{"compound": "F⁻ cleavage of Si-C in SiF3-C6H5(aq), a cluster model of a low-κ film as made or after plasma", "system": "associative pathway, 3 additional explicit waters, etchant concentration 1 mol/L", "method": "ωB97M-V/SMD//B3LYP-D4", "remark": "this method missed its lab check", "electronic energy change from the separated reactants to the first intermediate (adduct) [kJ mol⁻¹]": -94.4, "electronic energy change from the separated reactants to the second transition state, in which a new Si–O bond is formed [kJ mol⁻¹]": -69.0, "ΔE_elec of INT2 (adduct) vs. separated reactants [kJ mol⁻¹]": -88.6, "electronic energy change from the separated reactants to the third transition state, in which the Si–C bond is cleaved and H is transferred [kJ mol⁻¹]": 25.1, "electronic energy of the post-reactive complex measured from the reactants at infinite separation [kJ mol⁻¹]": -196.2}
{"compound": "reaction of NH3 with the aluminum silicate model compound Al(OH)2(H2O)-OSi(OH)3 to break the Al–O bond under aqueous conditions", "system": "pathway with the entering group first bound to the metal, at 1 M etchant with 3 more explicit waters", "method": "ωB97M-V/SMD//B3LYP-D4", "remark": "this method missed its lab check; includes the metal's uptake of water; the metal may hold too few waters; forms with a further bridge, which can be much lower, were left out", "electronic energy of the first intermediate (bond intact, new non-water ligand on the metal) relative to the separated reactants [kJ mol⁻¹]": -104.3}
{"compound": "aqueous Si-Ge scission with OH⁻ as the etching species (SiF3-Ge(SiH3)3 cluster for SiGe)", "system": "associative pathway, 3 additional explicit waters, etchant concentration 1 mol/L", "method": "ωB97M-V/SMD//B3LYP-D4", "remark": "this method missed its lab check", "electronic energy change from the separated reactants to the first intermediate (adduct) [kJ mol⁻¹]": -154.3, "second-step (Si–Ge bond scission) transition-state electronic energy relative to the reactants at infinite separation [kJ mol⁻¹]": -125.7, "electronic energy of the second intermediate (bond cleaved, new group on the central atom) relative to the separated reactants [kJ mol⁻¹]": -134.7, "electronic energy change from the separated reactants to the third transition state, in which a new Si–O bond is formed [kJ mol⁻¹]": -130.3, "E_rel(Int3) vs. separated reactants, bond broken, new group on the centre [kJ mol⁻¹]": -149.8, "E_el(TS4, H transfer) − E_el(separated reactants) [kJ mol⁻¹]": -139.7}